Simulation summary

Hf on In's site next to Mg on In's site in bixbyite In2O3 (Ia-3) (charge +1, spin 1/2, on the In site with 6 O at a mean 2.18 Å and the In site with 6 O at a mean 2.19 Å, about C1 symmetry, nucleus: In with 5 O at 2.09 to 2.19 Å, 2.58 Å from the atom with the most spin) was studied in r2SCAN on HSE06 geometries, where its quadrupolar coupling constant C_Q of ¹¹⁵In equals 135 MHz and its atomic spin population (Voronoi partitioning) equals -0.005 electrons.